Computed values

| Crystal | System | Functional | Remark | Result |
|---|---|---|---|---|
| gas-phase dissociative electron attachment e⁻ + V(O)Me3 → VMe3⁻ + O | - | r2SCAN-D4//ωB97X-D3(BJ) | not checked against measurements | thermochemical threshold E_th(0 K) 6.13 eV |
| the gas-phase reaction InMe2(NEt2) → InHMe2 + EtN=CHMe | - | PBE0-D3(BJ) | - | absolute wavenumber of the transition state's imaginary normal mode 716 cm^-1; d(C-H) of the breaking bond in the transition state 1.684 angstrom; d(In-N) of the breaking bond in the transition state 2.313 angstrom; transition-state In-H bond length (bond being formed) 1.904 angstrom |
| the gas-phase dissociative ionization e⁻ + Al(OiPr)2 → Al(OiPr)⁺ + OiPr + 2 e⁻ | - | PBE0-D3(BJ)//ωB97X-D3(BJ) | not checked against measurements | thermochemical threshold E_th(0 K) 11.21 eV |
| Ru thermal ALD on Ru(0001) with Ru(Me-amd)2(CO)2 as the precursor and SiH4 as the co-reactant | doses: 10 Pa for 2 s then 100 Pa for 10 s, with 5 s purges, Me-amd: N,N'-dimethylacetamidinate | a mean-field microkinetic model on rev-vdW-DF2 (worse than guessing on published processes) | this model missed its lab check; the model has no sink for the precursor's carbon, so any that stays limits growth; no growth of Ru, with solid SiC favoured; that may be false, as this functional puts deposition too far uphill | net Ru loading per cycle at T = 200 °C 0.00 atoms/nm²; net Ru loading per cycle at T = 300 °C 0.00 atoms/nm²; net Ru loading per cycle at T = 400 °C 0.00 atoms/nm² |